DFT results

TaCo2 [Fd-3m, cubic], lattice parameters set to PuCo2 values by DFT (PBEsol) → frequency of the lowest Γ-point optical mode (negative values denote imaginary frequencies) -64.76 cm^-1